First-principles data

Q: What does EAM (force field) give for a (11-20)-oriented rhombohedral CoNi2Cu surface (R-3m, No. 166) (4.9 Å film)?
A: The specific surface energy is 2.01 J/m^2.

Task: estimate the DFT-r2SCAN result for Sr3MgY3S8 (R-3m).
Answer: lattice constant a 7.957 Å and unit cell dimension c 20.43 Å

Task: estimate the HSEsol result for a neutral Rh-on-La antisite in La3Rh2AgIn3 (P31m) (27-atom cell) (remark: doubtful: the average over energy may be far from the value at the Fermi level itself, and can even change the other way).
Answer: electronic density of states near the Fermi level (within about 0.4 eV) 0.487 states/eV per atom

Task: estimate the PET-OMat-S (machine-learned potential) result for monoclinic Hf2RuAu6 (C2/m, No. 12).
Answer: bulk modulus B 148 GPa

Q: What does SevenNet-l3i5 (machine-learned potential) give for rhombohedral CoCuSn4 (R-3m, No. 166)?
A: The mean atomic volume is 21.5 Å³ per atom.

Q: What does DFT-PBEsol give for H_i× in tetragonal VCuAl (I4mm, No. 107) (27-atom cell)?
A: The electronic density of states near the Fermi level (within about 0.4 eV) is 0.535 states/eV per atom.

Task: estimate the rVV10 result for a neutral S vacancy (site 1 of 7) in ZrSn3S7Se (P1) (24-atom cell, from the pure elements).
Answer: defect formation energy 1.41 eV

Task: estimate the DFT-PBEsol result for a (010)-oriented monoclinic K2HOBr surface (P21/m, No. 11) (4.2 Å film).
Answer: calculated direct band gap 3.403 eV

Q: What does r2SCAN+SOC give for In substituting for Au in Au2Bi3 (P63/mmc) (1 in 12)?
A: The electronic density of states near the Fermi level (within about 0.4 eV) is 0.414 states/eV per atom.

Task: estimate the DFT (LDA) result for V_P× (site 1 of 4) in rhombohedral InAl2P3 (R3, No. 146) (48-atom cell).
Answer: total spin magnetic moment of the cell 1 μ_B and maximum spin magnetic moment on a single atom 0.209 μ_B

Q: What does MS1 give for the (001) surface of YScPd (Pnma) (8.3 Å film)?
A: The electronic density of states near the Fermi level (within about 0.2 eV) is 1.173 states/eV per atom.

Q: What does DFT-PBEsol give for the (100) surface of Ta2NbSi2 (P4/mbm) (6.7 Å film)?
A: The electronic density of states near the Fermi level (within about 0.2 eV) is 0.933 states/eV per atom.

Task: estimate the DFT (LDA) result for a neutral Mg vacancy (next to 10 Mg and 2 Nb) in Mg14NbBi (P-6m2) (48-atom cell, from the pure elements) (remark: doubtful: it includes the strain energy of another functional's geometry).
Answer: defect formation energy 1.38 eV

Task: estimate the DFT-PBEsol result for Ge_Sb (site 2 of 3) in orthorhombic Ba2Rh3PdSb4 (C222, No. 21) (1 in 12).
Answer: energy of substitution 0.31 eV

Q: What does rVV10 give for orthorhombic CdSnSCl2 (Cmcm, No. 63)?
A: The ΔEf is -1.05 eV atom⁻¹.

Task: estimate the r2SCAN+D3(BJ) result for K2TlSbCl6 (R3).
Answer: calculated largest energy gap near the Fermi level 2.949 eV and calculated highest occupied to lowest unoccupied eigenvalue gap 2.949 eV

Q: What does DFT-r2SCAN give for V_Zr× (next to 4 Ag and 8 Zr) in tetragonal HfZr4Ag (P4/mmm, No. 123) (24-atom cell)?
A: The electronic density of states near the Fermi level (within about 0.4 eV) is 1.119 states/eV per atom.

Task: estimate the DFT-r2SCAN result for V_Te× (next to 1 Ca, 2 Pb and 3 Sr) in monoclinic Sr2CaPbTe4 (P2/m, No. 10) (32-atom cell).
Answer: average outward movement of the atoms coordinating the defect site -0.074 Å and maximum atomic displacement in the host lattice 0.484 Å

Q: What does DFT-PBEsol give for Hf_Rh in tetragonal Ti2Rh (I4/mmm, No. 139) (1 in 9)?
A: The energy of substitution is 2.86 eV.

Q: What does DFT-r2SCAN give for tetragonal SrLa3Au4 (P4/mmm, No. 123)?
A: The lattice constant a is 5.361 Å and the unit cell dimension c is 7.510 Å.

Q: What does r2SCAN+D3(BJ)-ATM give for Br_Se in cubic Cu3AsSe4 (P-43m, No. 215) (1 in 16)?
A: The electronic density of states near the Fermi level (within about 0.4 eV) is 0.439 states/eV per atom.

Task: estimate the DFT (LDA) result for a sheet of InSbSSe2 (P3m1) (2 layers).
Answer: calculated band gap 0.39 eV

Task: estimate the MACE-MPA-0 (machine-learned potential) result for rhombohedral Ta3Ru4Al (R-3m, No. 166) (remark: without LO-TO splitting).
Answer: ω_max(Γ) 289 cm-1

Task: estimate the DFT-r2SCAN result for Ge_Ir× (4-fold site) in cubic Y4Ir7Ge6 (Im-3m, No. 229) (34-atom cell).
Answer: electronic density of states near the Fermi level (within about 0.4 eV) 0.252 states/eV per atom